Calculated properties

Q: What does PBEsol on HSE06 geometries give for a Co substitutional on Si in sinoite (Si2N2O) (charge +1, spin 3, about C1 symmetry, nucleus: Co with 1 O at 1.74 Å and 3 N at 1.80 to 1.91 Å, part of the defect and with the most spin) (remark: not a gapped ground state in this method)?
A: The net spin on the atom (in its Voronoi cell) is 2.941 electrons.

Q: What does r2SCAN on HSE06 geometries give for a pair made of a substitutional As impurity and a substitutional Se impurity in diamond cubic Si (charge 0, spin 1/2, about C3v symmetry, nucleus: Si with 4 Si at 2.36 Å, 3.68 Å from the atom with the most spin, mean of 6 alike) (remark: probably depends on the cell's size)?
A: The net spin on the atom (in its Voronoi cell) is 0.012 electrons.

Task: estimate the DD-PBE0 on HSE06 geometries result for a pair made of a B substitutional on C and a Cl substitutional on C in 4H-SiC (4H polytype, charge +1, spin 1/2, on the hexagonal site of C and the quasi-cubic site of C, about Cs symmetry, nucleus: Si with 3 C at 1.83 to 1.84 Å, 1 Cl at 2.49 Å and 3 Si at 2.61 to 2.62 Å, with the most spin).
Answer: net spin on the atom (in its Voronoi cell) 0.324 electrons

Task: estimate the PBEsol on HSE06 geometries result for a pair made of a Si substitutional on Ga and a Te substitutional on P in cubic GaP (charge +1, spin 1/2, about C3v symmetry, nucleus: Si with 3 P at 2.24 Å and 1 Te at 2.87 Å, part of the defect and with the most spin) (remark: this charge is never the stable one).
Answer: net spin on the atom (in its Voronoi cell) 0.335 electrons

Task: estimate the DD-PBE0 on HSE06 geometries result for a pair made of a La substitutional on Hf and an O vacancy in tetragonal HfSiO4 (I4_1/amd) (charge -2, spin 1/2, about Cs symmetry, nucleus: La with 7 O at 2.32 to 2.62 Å, part of the defect, 3.41 Å from the atom with the most spin).
Answer: net spin on the atom (in its Voronoi cell) 0.162 electrons

Q: What does PBEsol on HSE06 geometries give for a pair made of a Hf substitutional on Y and an O vacancy in C-type Y2O3 (charge 0, spin 1/2, on the Y site with 6 O at a mean 2.28 Å, about C1 symmetry, nucleus: Y with 5 O at 2.27 to 2.34 Å, 3.92 Å from the atom with the most spin)?
A: The net spin on the atom (in its Voronoi cell) is 0.205 electrons.

Q: What does DD-PBE0 on HSE06 geometries give for a pair made of a N substitutional on As and a Si substitutional on Ga in zinc-blende GaAs (F-43m) (charge 0, spin 1/2, about Cs symmetry, nucleus: Ga with 1 N at 2.14 Å and 3 As at 2.49 to 2.52 Å, 3.3 Å from the atom with the most spin) (remark: this charge is never the stable one; probably depends on the cell's size)?
A: The net spin on the atom (in its Voronoi cell) is 0.032 electrons.

Task: estimate the HSE06 result for a C-vacancy complex in alpha-Ge (at the measured lattice, charge -3, spin 1/2, about Cs symmetry, nucleus: Ge with 4 Ge at 2.45 to 2.46 Å, 5.81 Å from the atom with the most spin).
Answer: net spin on the atom (in its Voronoi cell) 0.013 electrons, net s spin on the atom (in its PAW sphere) 0.001 electrons and net p spin on the atom (in its PAW sphere) 0.007 electrons

Task: estimate the DD-PBE0 on HSE06 geometries result for N on O's site next to W on Hf's site in HfZrO4 (Pc) (polar orthorhombic phase, Hf and Zr in alternate (001) planes, charge -1, spin 1, on the O site with 2 Hf and 2 Zr at a mean 2.19 Å, about C1 symmetry, nucleus: Zr with 6 O at 2.11 to 2.33 Å and 1 N at 2.18 Å, 3.35 Å from the atom with the most spin).
Answer: net spin on the atom (in its Voronoi cell) 0.014 electrons

Task: estimate the DD-PBE0 on HSE06 geometries result for a Pt substitutional on Zr in monoclinic ZrO2 (charge +1, spin 1/2, about C1 symmetry, nucleus: Zr with 7 O at 2.03 to 2.38 Å, 2.38 Å from the atom with the most spin).
Answer: net spin on the atom (in its Voronoi cell) -0.006 electrons

Task: estimate the r2SCAN on HSE06 geometries result for a Ta substitutional on Al in wurtzite AlN (charge +1, spin 1/2, about Cs symmetry, nucleus: Al with 4 N at 1.87 to 1.91 Å, 3.03 Å from the atom with the most spin).
Answer: net spin on the atom (in its Voronoi cell) 0.011 electrons

Task: estimate the HSE06 result for a pair made of a C substitutional on Al and a Ca substitutional on Al in alpha-Al2O3 (R-3c) (charge +1, spin 1/2, about C1 symmetry, nucleus: Al with 6 O at 1.84 to 1.97 Å, 3.85 Å from the atom with the most spin) (remark: a lower, rearranged state exists).
Answer: net spin on the atom (in its Voronoi cell) 0.010 electrons, net s spin on the atom (in its PAW sphere) 0.001 electrons, net p spin on the atom (in its PAW sphere) 0.006 electrons and net d spin on the atom (in its PAW sphere) 0.004 electrons

Task: estimate the PBEsol on HSE06 geometries result for a pair made of a Sc substitutional on Hf and a Si substitutional on Hf in monoclinic HfO2 (charge 0, spin 1/2, about C1 symmetry, nucleus: Hf with 7 O at 2.05 to 2.24 Å, 3.1 Å from the atom with the most spin) (remark: a lower, rearranged state exists).
Answer: net spin on the atom (in its Voronoi cell) -0.003 electrons

Task: estimate the r2SCAN on HSE06 geometries result for Ir on In's site in bixbyite In2O3 (Ia-3) (charge +3, spin 3/2, on the In site with 6 O at a mean 2.18 Å, about S6 symmetry, nucleus: Ir with 6 O at 1.93 Å, part of the defect and with the most spin).
Answer: net spin on the atom (in its Voronoi cell) 1.486 electrons

Task: estimate the DD-PBE0 on HSE06 geometries result for a Tc substitutional on Si in α-quartz SiO2 (P3_221) (charge -1, spin 2, about C2 symmetry, nucleus: Si with 4 O at 1.58 to 1.63 Å, 3.19 Å from the atom with the most spin, mean of 2 alike).
Answer: net spin on the atom (in its Voronoi cell) 0.009 electrons

Q: What does PBEsol on HSE06 geometries give for a pair made of a P substitutional on Si and a P substitutional on Si in zircon (ZrSiO4) (charge +1, spin 1/2, about Cs symmetry, nucleus: Si with 4 O at 1.61 to 1.63 Å, 3.65 Å from the atom with the most spin, mean of 2 alike) (remark: this charge is never the stable one)?
A: The net spin on the atom (in its Voronoi cell) is 0.005 electrons.

Task: estimate the DD-PBE0 on HSE06 geometries result for Be on Ga's site next to In on Ga's site in wurtzite GaN (P63mc) (charge 0, spin 1/2, about C1 symmetry, nucleus: In with 4 N at 2.10 to 2.12 Å, part of the defect, 3.82 Å from the atom with the most spin).
Answer: net spin on the atom (in its Voronoi cell) 0.000 electrons

Task: estimate the HSE06 result for Si on La's site next to a vacancy of O in hexagonal La2O3 (P-3m1) (charge +2, spin 1/2, on the O site with 6 La at a mean 2.73 Å, about Cs symmetry, nucleus: La with 7 O at 2.35 to 2.85 Å, 3.81 Å from the atom with the most spin, mean of 2 alike).
Answer: net spin on the atom (in its Voronoi cell) 0.001 electrons

Q: What does r2SCAN on HSE06 geometries give for a B-on-N antisite defect in cubic BN (F-43m) (charge +1, spin 1/2, about Cs symmetry, nucleus: N with 4 B at 1.52 to 1.58 Å, 2.64 Å from the atom with the most spin, mean of 2 alike) (remark: the ground state is unsure)?
A: The net spin on the atom (in its Voronoi cell) is 0.037 electrons.

Q: What does PBEsol on HSE06 geometries give for Ga on Sn's site next to Zn on Sn's site in rutile SnO2 (P42/mnm) (charge -2, spin 1/2, about Cs symmetry, nucleus: Sn with 6 O at 1.99 to 2.14 Å, 2.14 Å from the atom with the most spin)?
A: The net spin on the atom (in its Voronoi cell) is -0.006 electrons.

Task: estimate the PBEsol on HSE06 geometries result for a pair made of a Ga substitutional on Si and a Si vacancy in zinc-blende Si0.5Ge0.5 (an ordered alloy, charge 0, spin 1/2, about C1 symmetry, nucleus: Ge with 3 Si at 2.40 to 2.41 Å, with the most spin).
Answer: net spin on the atom (in its Voronoi cell) 0.228 electrons

Task: estimate the DD-PBE0 on HSE06 geometries result for a pair made of an Ag substitutional on Zn and a Zn vacancy in zincite (ZnO) (charge 0, spin 1/2, about Cs symmetry, nucleus: Ag with 4 O at 1.89 to 2.29 Å, part of the defect, 4.58 Å from the atom with the most spin).
Answer: net spin on the atom (in its Voronoi cell) 0.000 electrons

Task: estimate the DD-PBE0 on HSE06 geometries result for a pair made of a C substitutional on P and a Cd substitutional on In in zinc-blende InP (charge -1, spin 1/2, about C3v symmetry, nucleus: In with 4 P at 2.56 to 2.57 Å, 6.24 Å from the atom with the most spin, mean of 3 alike).
Answer: net spin on the atom (in its Voronoi cell) 0.005 electrons